Crystal, Space group, System, Theory, Electron work function [eV]
(001) rock salt LuS surface, -, film 8.0 angstroms in thickness, DFT-PBE, 2.3
Cs, -, "(110) film, about 8 Å thick, with Ba for the outermost Cs", DFT-PBEsol, 2.5
(11-20) Y2Ni2BiSb surface, "R3m, #160", film 6.7 angstroms in thickness, DFT (LDA), 3.7
NbWMoS6, "Cm, #8", "nanosheet, 2-layer-thick film", PBE+D3(BJ), 5.9